formula; symmetry; case; theory; average outward breathing displacement of the defect's nearest neighbours [Å]; maximum host-atom displacement Δr_max [Å]
Mg3MnN3; #147; neutral N-site vacancy, 42-atom simulation cell; GGA-PBEsol; 0.034; 0.104